Simulation summary

Calculations on HfTiMo2N2 (space group Imma) with r2SCAN+D3(BJ)-ATM yield an energy of formation of -1.24 eV/atom.
With SevenNet-l3i5 (machine-learned potential), we obtain for SrPb3Zr4Se12 (space group Pm) a volume of 27.5 Å³/atom.
Calculations on the (100) surface of MgPdAu6 (space group I4/mmm) (10.0 Å film) with BEEF-vdW yield a work function of 4.96 eV.
Calculations on the neutral tin self-interstitial (Sn_i) in Sn2SiGe2 (space group P1) (relative to the pure elements, supercell of 30 atoms) with optB88-vdW (remark: doubtful: it includes the strain energy of another functional's geometry) yield a defect formation energy of 2.81 eV.